{"compound": "tetragonal O1 S2 Sc1 Y1", "space_group": "P4/nmm", "method": "MS0", "calculated band gap [eV]": 0.4}
{"compound": "tetragonal C2 Cr3", "space_group": "P4/mbm", "system": "+1.5% biaxial strain in the (110) plane", "method": "r²SCAN", "calculated band gap [eV]": 0.0, "lab value": "unstrained C2 Cr3 (Pnma): band gap 0 eV (metallic, no gap)"}
{"compound": "NbMn8Co3", "space_group": "P3m1", "method": "HSE12s", "remark": "doubtful: the cell isn't fully relaxed", "density of states within about 0.4 eV of the Fermi level [states/eV per atom]": 0.435, "spin polarisation near the Fermi level [%]": -16.18, "largest spin moment on one atom [μB]": 4.364}
{"compound": "cubic CsPbCl3", "space_group": "Pm-3m", "system": "-3% biaxial strain in the (001) plane, other dimensions held", "method": "MACE-MPA-0 (machine-learned potential)", "remark": "without LO-TO splitting", "highest zone-center phonon frequency [cm-1]": 157}
{"compound": "monoclinic Ag2 S3 Ti1", "space_group": "Cc", "method": "PET-OMat-S (machine-learned potential)", "remark": "without LO-TO splitting", "highest zone-center phonon frequency [cm-1]": 425}
{"compound": "rhombohedral Ag2 Mo2 O8 Pb1", "space_group": "R-3m", "method": "r²SCAN", "volume [Å³/atom]": 15}
{"compound": "tetragonal Ni5 Sc4 Ti1", "space_group": "P4/mmm", "method": "r²SCAN", "volume [Å³/atom]": 15}
{"compound": "cubic Ca1 In3", "space_group": "Pm-3m", "method": "LDA", "remark": "doubtful", "density of states within about 0.2 eV of the Fermi level [states/eV per atom]": 0.439, "mean Fermi velocity [10⁵ m/s]": 8.451}